Computed values

r2SCAN run on wolframite-type WZnO₄, substitutional sulfur on the oxygen site (2-fold site), 1/16 substitution finished: lattice parameter a = 4.805 Å, lattice parameter b = 6.610 Å, c lattice constant = 4.819 Å, mean nearest-neighbor distance d_NN of the dopant site = 2.237 Å, ΔV/V (per-atom volumes) = 16.14 %
r2SCAN run on potassium nickel iridium chloride (KNiIrCl₆) (space group P312) finished: lattice parameter a = 6.162 Å, c lattice constant = 7.048 Å
HSE06 run on Al₃PAs₂ (space group P6₃mc) finished: lattice parameter a = 3.961 Å, c lattice constant = 19.52 Å, mass density = 3.278 g cm⁻³, avg. NN distance r_NN = 2.415 Å, minimum distance between any two atoms = 2.381 Å
r2SCAN+rVV10 run on 2H-WTe₂ (space group P6₃/mmc), substitutional nickel on the tungsten site, 1/8 substitution finished: lattice parameter a = 3.526 Å, c lattice constant = 14.37 Å, average bond length at the dopant site (6 nearest neighbors) = 2.668 Å, ΔV/V (per-atom volumes) = 0.775 %
r2SCAN run on Ru-Ir compound Ru₉Ir (space group P-6m2), substitutional gold on the ruthenium site (site 3 of 5), with 11.1% gold finished: lattice parameter a = 2.722 Å, c lattice constant = 21.79 Å, average bond length at the dopant site (12 nearest neighbors) = 2.807 Å, ΔV/V (per-atom volumes) = 3.040 %
r2SCAN run on MgPt2Ga (space group P4/mmm), Ni substituting for Pt, 1 in 16 finished: lattice parameter a = 4.051 Å, c lattice constant = 3.610 Å, average bond length at the dopant site (12 nearest neighbors) = 2.730 Å, ΔV/V (per-atom volumes) = -0.810 %
r2SCAN run on B₃N₂P (space group C222), substitutional carbon on the nitrogen site (site 3 of 3), 1/8 substitution finished: lattice parameter a = 3.939 Å, lattice parameter b = 11.79 Å, c lattice constant = 4.020 Å, average bond length at the dopant site (4 nearest neighbors) = 1.660 Å, ΔV/V (per-atom volumes) = 0.405 %
r2SCAN run on tungsten oxide (WO₃) (space group P-42₁m), substitutional cobalt on the tungsten site, 1/8 substitution finished: lattice parameter a = 7.464 Å, c lattice constant = 3.935 Å, average bond length at the dopant site (6 nearest neighbors) = 1.821 Å, ΔV/V (per-atom volumes) = -1.763 %
r2SCAN run on Sn₄S₃Se₂Te₃ (space group Cm), substitutional antimony on the tin site (next to 3 S, 2 Se and 1 Te), 1/8 substitution finished: lattice parameter a = 13.26 Å, lattice parameter b = 8.064 Å, c lattice constant = 7.732 Å, average bond length at the dopant site (6 nearest neighbors) = 2.745 Å, ΔV/V (per-atom volumes) = 0.140 %
r2SCAN run on hafnium manganese boride (Hf₂MnB₂) (space group P4/mbm), substitutional rhenium on the manganese site, 1/6 substitution finished: lattice parameter a = 6.094 Å, c lattice constant = 3.345 Å, average bond length at the dopant site (12 nearest neighbors) = 2.700 Å, ΔV/V (per-atom volumes) = 1.028 %
r2SCAN run on ordered Ge₀.₆₂₅Si₀.₃₇₅ (space group Amm2), substitutional gallium on the germanium site (site 3 of 4), 1/20 substitution finished: lattice parameter a = 3.946 Å, lattice parameter b = 7.900 Å, c lattice constant = 11.14 Å, average bond length at the dopant site (4 nearest neighbors) = 2.408 Å, ΔV/V (per-atom volumes) = 0.092 %
HSE06 run on Mg3Ti5BiO15 (space group P1), close pair finished: lattice parameter a = 7.096 Å, lattice parameter b = 9.265 Å, c lattice constant = 9.346 Å, minimum Bi–Bi separation = 3.166 Å
PBEsol run on hafnium zirconium titanium oxide (Hf₂ZrTiO₈) (space group C2/m) finished: lattice parameter a = 9.506 Å, lattice parameter b = 6.318 Å, c lattice constant = 4.785 Å
HSE06 run on KRbSb₂S₄ (space group C2) finished: lattice parameter a = 8.977 Å, lattice parameter b = 9.740 Å, c lattice constant = 6.895 Å
r2SCAN run on hafnium tantalum niobium oxide (Hf₂TaNbO₈) (space group Cmm2) finished: lattice parameter a = 6.832 Å, lattice parameter b = 6.835 Å, c lattice constant = 6.286 Å, mass density = 8.586 g cm⁻³, avg. NN distance r_NN = 2.036 Å, minimum distance between any two atoms = 1.990 Å
r2SCAN run on Zn₄HgSeTe₄ (space group R3m), substitutional antimony on the mercury site, 1/4 substitution finished: lattice parameter a = 4.297 Å, c lattice constant = 54.52 Å, average bond length at the dopant site (4 nearest neighbors) = 2.985 Å, ΔV/V (per-atom volumes) = 1.380 %
r2SCAN run on Ru-Ni-Cu compound RuNi₂Cu₂ (space group R-3m) finished: lattice parameter a = 2.562 Å, c lattice constant = 30.61 Å, mass density = 9.893 g cm⁻³, avg. NN distance r_NN = 2.507 Å, minimum distance between any two atoms = 2.499 Å
r2SCAN run on titanium molybdenum aluminum carbide (Ti₃Mo₂Al₂C₃) (space group R3m) finished: lattice parameter a = 3.037 Å, c lattice constant = 48.05 Å
r2SCAN run on Ti3MoAl2 (space group P-3m1) finished: lattice parameter a = 4.476 Å, c lattice constant = 5.511 Å
HSE06 run on Bi₂Ge₃O₉ (space group P6₃/m), substitutional rhenium on the bismuth site, 1/4 substitution finished: lattice parameter a = 6.915 Å, c lattice constant = 9.959 Å, average bond length at the dopant site (3 nearest neighbors) = 1.955 Å, ΔV/V (per-atom volumes) = -4.349 %
r2SCAN run on cubic BaF₂ finished: lattice parameter a = 6.195 Å [experimental value: a = 6.2 Å (298 K)]
PBEsol run on wurtzite MgTe (space group P63mc), Li substituting for Mg, 25% Li finished: lattice parameter a = 4.419 Å, c lattice constant = 7.756 Å, average bond length at the dopant site (4 nearest neighbors) = 2.809 Å, ΔV/V (per-atom volumes) = -1.865 %
HSE06 run on CaSc2O4 (space group I41/amd), Se substituting for O, 1 in 16 finished: lattice parameter a = 6.490 Å, c lattice constant = 9.191 Å, average bond length at the dopant site (4 nearest neighbors) = 2.638 Å, ΔV/V (per-atom volumes) = 3.301 %
r2SCAN run on Sr2Ag3Zn4Sn (space group C222), Ga substituting for Zn (site 1 of 3), 1 in 12 finished: lattice parameter a = 6.264 Å, lattice parameter b = 6.320 Å, c lattice constant = 11.18 Å, average bond length at the dopant site (4 nearest neighbors) = 2.635 Å, ΔV/V (per-atom volumes) = 0.007 %